DFT results

Q: What does DFT-r2SCAN give for NiPdPtCu in I-4m2?
A: The nickel 3d density of states at the Fermi energy per eV per nickel atom is 1.00, the palladium 4d density of states at the Fermi energy per eV per palladium atom is 0.48, the platinum 5d density of states at the Fermi energy per eV per platinum atom is 0.60 and the copper 3d density of states at the Fermi energy per eV per copper atom is 0.24.